DFT results

| formula | symmetry | theory | result |
|---|---|---|---|
| F$_6$FePbTl | No. 143 | r2SCAN+U | magnetic moment per atom 0.00 μ_B/atom |
| Ba$_2$Ga$_2$In | No. 15 | r²SCAN | DOS at E$_F$ 0.61 per eV per atom |